| Compound | Case | Method | Remark | Result |
|---|---|---|---|---|
| clean Ru(0001) | reaction Hf(MeCp)2Me2 → C14H19Hf* + H* (by C-H scission; Hf(MeCp)2Me2 = dimethylbis(methylcyclopentadienyl)hafnium) at a full inhibitor layer of aniline (bound by aniline → C6H6N* + ½ H2; 1.9 per nm²), in-plane cell area 1.57 nm² | r²SCAN+rVV10 | - | d_TS(C–H), reacting atoms 1.48 angstrom; d_TS(H–Ru), reacting atoms 1.65 angstrom; d_TS(C–Ru), reacting atoms 2.11 angstrom |
| clean W(110) | reaction Mo(cht)(CO)3 → C10H7MoO3* + H* (by C-H scission; Mo(cht)(CO)3 = tricarbonyl(cycloheptatriene)molybdenum) at a full inhibitor layer of ethanol (bound by EtOH → C2H5O* + ½ H2; 6.7 per nm²), in-plane cell area 1.48 nm² | r²SCAN+rVV10 | an unconfirmed saddle; the inhibitors move aside, over an unknown barrier | d_TS(C–H), reacting atoms 1.65 angstrom; d_TS(H–W), reacting atoms 2.24 angstrom; d_TS(C–W), reacting atoms 3.77 angstrom |
| clean Cu(111) | reaction Ta(NtBu)(NMe2)3 → C10H26N4Ta* + H* (by C-H scission; Ta(NtBu)(NMe2)3 = (tert-butylimido)tris(dimethylamido)tantalum) at a full inhibitor layer of aniline (bound by aniline → C6H6N* + ½ H2; 5.4 per nm²), less one molecule per cell,, in-plane cell area 1.48 nm² | r²SCAN+rVV10 | - | d_TS(C–H), reacting atoms 1.75 angstrom; d_TS(H–Cu), reacting atoms 2.34 angstrom; d_TS(C–Cu), reacting atoms 3.44 angstrom |